Computed values

[r2SCAN meta-GGA] CdCl2 [R-3m], 2D sheet, 2-layer: electron affinity = 4.00 eV
[HSE06 hybrid DFT] 3R-WS2 [R3m], 2D sheet, 1-layer-thick film: electron affinity = 3.64 eV
[rSCAN] zinc-blende GaAs (110) surface [F-43m], thickness t = 4.1 Å: electron affinity = 3.78 eV; vs experiment: electron affinity 4.07 eV (single crystal, (110) face, photoelectric threshold minus gap)
[DFT (PBEsol)] GaAlN2 (010) surface [Cm], thickness t = 6.3 Å: electron affinity = 3.62 eV
[DFT (PBEsol)] Sb4Se3Te3 (010) surface [C2/m], thickness t = 4.1 Å: electron affinity = 3.75 eV
[PBE+D3(BJ)] Si3C2Ge [Imm2], (100) surface, 9.7 Å film: electron affinity = 4.69 eV
[HSE06 hybrid DFT] In4AlAs2Sb3 (010) surface [Cm], thickness t = 6.7 Å: electron affinity = 4.40 eV
[revPBE] AuAgI2 (11-20) surface [R3m], thickness t = 4.6 Å: electron affinity = 3.07 eV
[HSE06@PBE] PbSnS2 (010) surface [Amm2], thickness t = 4.1 Å: electron affinity = 3.40 eV
[DFT (PBE)] tetragonal InTe (100) surface, thickness t = 12.9 Å: electron affinity = 4.56 eV
[PBE0@PBE] θ-Al2O3 (110) surface, thickness t = 11.4 Å: electron affinity = 2.43 eV; vs experiment: Al2O3 (phase not stated): electron affinity 1.35 eV
[r2SCAN+D4] 2H-GaS, 2D sheet, 3-layer: electron affinity = 3.90 eV
[PBE+D3(BJ)] GaAlO3 [Pmn21], (100) surface, 9.2 Å film (remark: doubtful: the cells may differ in a second way, such as a distortion that only some of them made, so their differences needn't come from the stated change): electron affinity = 4.30 eV
[DFT (PBEsol)] Al2SiO5 (001) surface [Cmcm], thickness t = 9.1 Å: electron affinity = 2.84 eV
[r2SCAN meta-GGA] wurtzite AlP (10-10) surface [P63mc], thickness t = 13.4 Å: electron affinity = 3.88 eV
[HSE06 hybrid DFT] ScTaO4 (010) surface [P-1], thickness t = 10.2 Å: electron affinity = 1.17 eV
[DFT (PBEsol)] Cr4O4BrCl3, sheet (remark: doubtful): electron affinity = 4.72 eV
[HSE06@PBE] GaAl2P2As (11-20) surface [P3m1], thickness t = 7.8 Å: electron affinity = 4.02 eV
[PBEsol+D3] Si5GeP6, sheet (remark: doubtful: the result may have an error that comes from the set-up or the analysis): electron affinity = 3.91 eV
[PBE0@PBE] rock-salt CaO (110) surface, thickness t = 10.2 Å: electron affinity = 0.96 eV; vs experiment: CaO (Fm-3m): electron affinity 0.8 eV (approximate)
[DFT (PBEsol)] Mg3CdO4 (010) surface [C2/m], thickness t = 7.7 Å: electron affinity = 3.58 eV
[HSE03] MoSSe [P-3m1], 2D sheet, 3-layer (remark: doubtful): electron affinity = 3.80 eV
[PBE0@PBE] Cd2Sn3O8 (100) surface [C2/m], thickness t = 10.6 Å: electron affinity = 3.96 eV
[DFT (PBEsol)] zinc-blende BP [F-43m], (110) surface, 16.1 Å film: electron affinity = 5.19 eV
[DFT (PBE)] Al6P4SbAs [Cm], (010) surface, 11.9 Å film: electron affinity = 4.35 eV
[optB88-vdW] Sb2S3 [R-3m], 2D sheet, 1-layer-thick film: electron affinity = 5.57 eV
[DFT (PBEsol)] MgGeN2 [P3m1], (11-20) surface, 9.6 Å film: electron affinity = 4.01 eV
[PBE+D3] In2AlP2As (010) surface [Cm], thickness t = 8.2 Å: electron affinity = 3.72 eV
[DFT (PBE)] BiSc3Se2Te2S2, sheet (remark: doubtful): electron affinity = 4.95 eV
[vdW-DF-cx] TaPO5 (100) surface [P4/nmm], thickness t = 9.7 Å: electron affinity = 5.00 eV
[HSE06@PBE] rutile ZnF2 (001) surface, thickness t = 7.9 Å: electron affinity = 3.81 eV
[DFT-LDA] SnSi3 (100) surface [P2/m], hydrogen-terminated film, 17.1 Å thick: electron affinity = 4.19 eV